DFT results

ZnPbS₂ (Pnma, #62) was studied in r²SCAN, where its electronic permittivity equals 7.35, its lowest optical vibration at Γ equals 29 cm⁻¹ and its highest vibration at Γ, with the longitudinal shift equals 345 cm⁻¹.